Calculated properties

A (110)-oriented surface of Pb$_2$HfSe$_4$ (Pbam) was studied in r2SCAN+rVV10, where its surface energy equals 0.32 J/m2.

The (110) surface of Be2GeSiN4 (Pmc21) was studied in r2SCAN meta-GGA, where its surface energy equals 2.71 J/m2.

Within GGA-PBEsol, a (312)-oriented surface of Ta$_6$AlSn (Pm$\bar{3}$) is found to have a surface energy of 2.32 J/m2.

Within GGA-PBEsol, a (0001)-oriented surface of MgSi$_9$C$_9$ (P3m1) (remark: may be polar) is found to have a surface energy of 1.85 J/m2.

Within r2SCAN meta-GGA, a (0001)-oriented surface of Ir$_3$Sn$_2$Bi (P$\bar{6}$2m) (another termination) is found to have a surface energy of 1.19 J/m2.

A (100)-oriented surface of Be$_5$CO$_5$ (Cm) was studied in r2SCAN meta-GGA (remark: may be polar), where its surface energy equals 1.00 J/m2.

A (001)-oriented surface of CsRh$_2$P$_2$ (I4/mmm) was studied in r2SCAN meta-GGA, where its surface energy equals 0.34 J/m2.

Within r2SCAN meta-GGA, a (213)-oriented surface of ScSbO$_4$ (I$\bar{4}$m2) is found to have a surface energy of 1.36 J/m2.